DFT results

RPBE//r2SCAN+rVV10 predicts that the reaction Hf(CH3COO)* + F* + CH3COOH(g) → Hf(CH3COO)2* + HF(g) at a top Hf atom (originally bonded to already come out onto the surface, 6.3 Å from its site, and has 6 F) on surface-fluorinated monoclinic HfO2(-111) (F coverage: 18.3 atoms/nm²) (for a reconstructed variant of the surface, lateral cell area 1.31 nm²) (remark: not checked against measurements; a state may be metastable; crowded by its periodic images; the surface has many rebuilt forms, and lower ones may exist; the surface is metastable, as it has a lower form) has a reaction energy of the ligand's uptake of 0.32 eV.
HSE06-D3(BJ)//r2SCAN+rVV10 gives the reaction Y(NMe2)* + F* + Ga(NMe2)3(g) → Y(NMe2)2* + GaF(NMe2)2(g) at a top Y atom (originally bonded to 8 F) on YF3(010) surface (1.66 nm² surface cell) (remark: not checked against measurements; a state may be metastable) a reaction energy of the ligand's uptake of 0.77 eV.
RPBE//r2SCAN+rVV10 predicts that the reaction Sn(OCH3)3* + CH3OH(g) → Sn(OCH3)4* + H* (on O) at a top Sn atom (originally bonded to 5 O) on adsorbate-free rutile-type SnO2(110) (1.29 nm² surface cell) (remark: not checked against measurements; a state may be metastable; sensitive to the slab's thickness) has a reaction energy of the ligand's uptake of -0.04 eV.
RPBE//r2SCAN+rVV10 predicts that the reaction Ti(hfac)* + Hhfac(g) → Ti(hfac)2* + H* (on O) at a top Ti atom (originally bonded to 5 O) on adsorbate-free rutile-type TiO2(110) (1.15 nm² surface cell) (remark: not checked against measurements; a state may be metastable; sensitive to the slab's thickness) has a reaction energy of the ligand's uptake of 1.12 eV.
ωB97M-V//r2SCAN+rVV10 predicts that the reaction Al(NMe2)* + F* + Ga(NMe2)3(g) → Al(NMe2)2* + GaF(NMe2)2(g) at a top Al atom (originally bonded to 2 O and 2 F) on amorphous Al2O3 with 7.2 F/nm² (1.11 nm² surface cell) (remark: not checked against measurements; a state may be metastable; one patch of a glass that a learned potential made; the surface is metastable, as it has a lower form) has a reaction energy of the ligand's uptake of 0.51 eV.
HSE06-D3(BJ)//r2SCAN+rVV10 predicts that the reaction ZrCl* + F* + HCl(g) → ZrCl2* + HF(g) at a top Zr atom (originally bonded to already come out onto the surface, 6.4 Å from its site, and has 6 F) on fluorinated monoclinic ZrO2(-111), with 18.0 F per nm² (in a rebuilt form of the surface, 1.33 nm² cell) (remark: not checked against measurements; the surface has many rebuilt forms, and lower ones may exist; the surface is metastable, as it has a lower form) has a reaction energy of the ligand's uptake of 0.17 eV.
rev-vdW-DF2//r2SCAN+rVV10 gives the reaction Zr* + F* + Si(CH3)3(OCH3)(g) → Zr(OCH3)* + SiF(CH3)3(g) at a top Zr atom (originally bonded to 6 F) on β-ZrF4 (-111) surface (1.80 nm² surface cell) (remark: not checked against measurements) a reaction energy of the ligand's uptake of -0.44 eV.
rev-vdW-DF2//r2SCAN+rVV10 predicts that the reaction Sc* + F* + Zn(C2H5)2(g) → Sc(C2H5)* + ZnF(C2H5)(g) at a top Sc atom (originally bonded to 5 F) on ScF3(100) surface at its five-coordinated site (1.62 nm² surface cell) (remark: not checked against measurements) has a reaction energy of the ligand's uptake of 1.68 eV.
RPBE//r2SCAN+rVV10 predicts that the reaction GaCl2* + F* + SiCl4(g) → GaCl3* + SiFCl3(g) at a top Ga atom (originally bonded to 5 F) on amorphous GaF3 (1.39 nm² surface cell) (remark: not checked against measurements; a state may be metastable; one site of one small amorphous model) has a reaction energy of the ligand's uptake of -0.16 eV.
r2SCAN+rVV10 gives the reaction Hf(PMe3)* + PMe3(g) → Hf(PMe3)2* at the added Hf atom (originally bonded to 6 F) on HfF4(100) plus one HfF4 unit (1.52 nm² surface cell) (remark: not checked against measurements; a state may be metastable) a reaction energy of the ligand's uptake of -1.21 eV.
ωB97M-V//r2SCAN+rVV10 predicts that the reaction Al(NH3)* + NH3(g) → Al(NH3)2* at a top Al atom (originally bonded to 5 F) on five-coordinate site of α-AlF3(01-12) (1.92 nm² surface cell) (remark: not checked against measurements; a state may be metastable) has a reaction energy of the ligand's uptake of 0.36 eV.
RPBE//r2SCAN+rVV10 gives the reaction La* + F* + HCOOH(g) → La(HCOO)* + HF(g) at a top La atom (originally bonded to 9 F) on LaF3(0001) surface (1.33 nm² surface cell) (remark: not checked against measurements) a reaction energy of the ligand's uptake of 0.41 eV.
HSE06-D3(BJ)//r2SCAN+rVV10 predicts that the reaction MgCl* + F* + SiCl4(g) → MgCl2* + SiFCl3(g) at a top Mg atom (originally bonded to 5 F) on MgF2(110) surface (1.58 nm² surface cell) (remark: not checked against measurements; a state may be metastable) has a reaction energy of the ligand's uptake of -0.28 eV.
rev-vdW-DF2//r2SCAN+rVV10 gives the reaction Li* + F* + HCl(g) → LiCl* + HF(g) at a top Li atom (originally bonded to 5 F) on LiF(100) (1.18 nm² cell) (remark: not checked against measurements) a reaction energy of the ligand's uptake of 0.36 eV.
HSE06-D3(BJ)//r2SCAN+rVV10 predicts that the reaction Ga* + Hacnac(g) → Ga(acnac)* + H* (on O) (acnac = 4-iminopent-2-en-2-olate) at a top Ga atom (originally bonded to 3 O) on clean (010) facet of β-Ga2O3 (1.37 nm² surface cell) (remark: not checked against measurements; the surface is metastable, as it has a lower form) has a reaction energy of the ligand's uptake of -3.26 eV.
HSE06-D3(BJ)//r2SCAN+rVV10 predicts that the reaction In(NMe2)2* + F* + Ga(NMe2)3(g) → In(NMe2)3* + GaF(NMe2)2(g) at a top In atom (originally bonded to 3 O and 3 F) on surface-fluorinated bixbyite In2O3(111) (F coverage: 3.4 atoms/nm²) (1.78 nm² surface cell) (remark: not checked against measurements; a state may be metastable) has a reaction energy of the ligand's uptake of 0.64 eV.
r2SCAN+rVV10 gives the reaction Ni(NH3)* + NH3(g) → Ni(NH3)2* at a top Ni atom (originally bonded to 5 Cl) on NiCl2(10-14) surface (1.44 nm² surface cell) (remark: not checked against measurements) a reaction energy of the ligand's uptake of -0.77 eV.
r2SCAN+rVV10 predicts that the reaction Mg(CH3)* + Cl* + CH4(g) → Mg(CH3)2* + HCl(g) at a top Mg atom (originally bonded to 5 Cl) on MgCl2(10-14) surface (1.56 nm² surface cell) (remark: not checked against measurements) has a reaction energy of the ligand's uptake of 2.90 eV.
r2SCAN+rVV10 gives the reaction Zn* + CH3OH(g) → Zn(OCH3)* + H* (on O) at a top Zn atom (originally bonded to 3 O) on bare wurtzite ZnO(10-10) (1.34 nm² cell) (remark: not checked against measurements; a state may be metastable) a reaction energy of the ligand's uptake of -1.30 eV.
HSE06-D3(BJ)//r2SCAN+rVV10 predicts that the reaction Hf* + F* + H2(g) → HfH* + HF(g) at a top Hf atom (originally bonded to 6 F) on amorphous HfF4 (1.39 nm² surface cell) (remark: not checked against measurements; one site of one small amorphous model) has a reaction energy of the ligand's uptake of 2.14 eV.
ωB97M-V//r2SCAN+rVV10 predicts that the reaction Si* + F* + SiI4(g) → SiI* + SiFI3(g) at a top Si atom (originally bonded to 3 O and 1 F) on amorphous SiO2 with 4.1 F/nm² (1.45 nm² surface cell) (remark: not checked against measurements; one patch of a glass that a learned potential made) has a reaction energy of the ligand's uptake of 0.20 eV.
RPBE//r2SCAN+rVV10 gives the reaction Sr* + F* + H(Me2amd)(g) → Sr(Me2amd)* + HF(g) (Me2amd = N,N'-dimethylacetamidinate) at a top Sr atom (originally bonded to 7 F) on SrF2(111) (1.29 nm² cell) (remark: not checked against measurements) a reaction energy of the ligand's uptake of 2.01 eV.